Task: estimate the r2SCAN+rVV10 result for the (110) surface of MgGa₂SnAs₄ (magnesium gallium tin arsenide) in I4̄2m (terminated by half a plane of Ga₂As₂ over MgSnAs₂, from the bulk band edges).
Answer: ionization potential 4.93 eV

Task: estimate the DFT-HSE06 result for the (110) surface of KAlTe₂ (potassium aluminum telluride) in I4/mcm (terminated by half a plane of K over Te, from the bulk band edges).
Answer: ionization potential 3.66 eV

Q: What does DFT-HSE06 give for the (111̄) surface of B₂BaMnO₅ in P2₁/c (terminated by half a plane of Ba over O, from the bulk band edges)?
A: The ionization potential is 4.22 eV.

Q: What does DFT-r2SCAN give for the (110) surface of rhodium orthovanadate in Cmcm (terminated by V over O, from the bulk band edges)?
A: The ionization potential is 7.68 eV.

Task: estimate the DFT-r2SCAN result for the (101) surface of MnAlSi in I4mm (ending in half a plane of Si over Mn, from the bulk band edges).
Answer: ionization potential 4.80 eV

Q: What does r2SCAN+rVV10 give for the (112) surface of BaSnS3 in Pnma (ending in 2 S over 2 S and Sn, from the bulk band edges)?
A: The ionization potential is 5.54 eV.

Task: estimate the r2SCAN+U result for the (010) surface of Co₃FeO₁₆P₄ in Pm (terminated by 2 O over CoFeP₂O₄, from the bulk band edges).
Answer: ionization potential 8.85 eV

Task: estimate the DFT-r2SCAN result for the (110) surface of normal spinel dimagnesium titanate (terminated by half a plane of MgO₂ over MgTiO₂, from the bulk band edges).
Answer: ionization potential 7.32 eV

Task: estimate the DFT-HSE06 result for the (101) surface of Cu₂GaAlTe₄ (copper gallium aluminum telluride) in I4̄2m (terminated by Ga over Te, from the bulk band edges).
Answer: ionization potential 5.18 eV

Task: estimate the DFT-r2SCAN result for the (10-11) surface of Sr6CaSn(BO3)6 in R-3 (ending in Sr over 2 O, from the bulk band edges).
Answer: ionization potential 4.93 eV

Q: What does DFT-HSE06 give for the (100) surface of calcium ferrite-type strontium indium oxide (terminated by Sr over O, from the bulk band edges)?
A: The ionization potential is 5.30 eV.

Experimentally, CuO (C2/c) has an ionisation energy of 5.34 eV (photoemission threshold).
Task: estimate the DFT-HSE06 result for the (201) surface of CuO in P42/mmc (ending in O over Cu, from the bulk band edges).
Answer: ionization potential 7.18 eV

Q: What does DFT-HSE06 give for the (111̄) surface of AgPdZr₂F₁₁ (silver palladium zirconium fluoride) in C2/m (terminated by PdF₂ over F, from the bulk band edges)?
A: The ionization potential is 8.01 eV.

Q: What does DFT-r2SCAN give for the (100) surface of CrTa2O6 in P42/mnm (ending in 3 O over CrTa2, from the bulk band edges)?
A: The ionization potential is 4.99 eV.

Task: estimate the DFT-HSE06 result for the (110) surface of thortveitite (scandium pyrosilicate) (terminated by 2 O over Sc, from the bulk band edges).
Answer: ionization potential 8.69 eV

Q: What does DFT-HSE06 give for the (101) surface of Sr₂MgN₂ (strontium magnesium nitride) in Ibam (terminated by Sr over N, from the bulk band edges)?
A: The ionization potential is 2.62 eV.

Q: What does DFT-HSE06 give for the (110) surface of chalcopyrite cadmium tin diphosphide in I4̄2d (terminated by CdSnP₂ over CdSnP₂, from the bulk band edges)?
A: The ionization potential is 5.55 eV.

Q: What does r2SCAN+rVV10 give for the (110) surface of luzonite-type In3GaAs4 in P-43m (ending in InGaAs2 over As, from the bulk band edges)?
A: The ionization potential is 5.16 eV.

Task: estimate the DFT-HSE06 result for the (100) surface of marcasite-type FeSe2 in Pnnm (ending in Se over Fe, from the bulk band edges).
Answer: ionization potential 6.02 eV

Task: estimate the DFT-HSE06 result for the (101̄0) surface of CaO₆SnTe in P3̄1c (terminated by Sn (out of SnTe) over 2 O, 2 O, Te (out of SnTe) and 2 O, from the bulk band edges).
Answer: ionization potential 6.29 eV

Task: estimate the DFT-r2SCAN result for the (011̄5) surface of B₂Ba₂MgO₆ in R3̄m (terminated by O over 2 O, from the bulk band edges).
Answer: ionization potential 5.07 eV

Q: What does DFT-HSE06 give for the (110) surface of rubidium hexachlorostannate(IV) in Fm3̄m (terminated by 2 Cl over Rb₂SnCl₂, from the bulk band edges)?
A: The ionization potential is 8.28 eV.

Task: estimate the DFT-HSE06 result for the (0001) surface of Sb2Te3 in P-3m1 (ending in Te over Sb, from the bulk band edges).
Answer: ionization potential 4.75 eV

Task: estimate the r2SCAN+U result for the (101̄1) surface of SrCoRuO₆ (strontium cobalt ruthenium oxide) in P312 (terminated by half a plane of O over 2 O and Ru, from the bulk band edges).
Answer: ionization potential 6.75 eV